An N atom (bonded to 1 N at 1.64 Å, 2 Si at 1.78 to 1.82 Å and 1 Ga at 2.06 Å; 2.7 Å from the defect's centre; 1.3 Å into the amorphous Si3N4 from the interface at the Ga face (0001) of GaN) at an N dangling bond (backed by two Si and one Ga) (charge +1; 1.3 Å into the amorphous Si3N4 from the interface at the Ga face (0001) of GaN) in a stack of Si3N4/GaN (polar faces) was studied in r2SCAN ΔSCF on HSE06 geometries (remark: atoms' shifts narrowly missed their lab check; one small model of the interface; includes a wider rearrangement of the stack), where its N 1s core-level shift (CLS) referenced to the same atom in the defect-free cell equals 2.44 eV.